With r²SCAN+rVV10, we obtain for cubic HfO2(110) covered by tetragonal MoO2(100) a shortest interatomic distance across the interface of 1.83 Å and an interface dipole Δ of 2.54 eV.
Calculations on hexagonal MoTe2(0001) with an orthorhombic BaI2(001) overlayer with r²SCAN+rVV10 with HSE06 band edges yield a VBM of BaI2 relative to MoTe2 of -0.583 eV and a CBM of BaI2 relative to MoTe2 of 2.11 eV.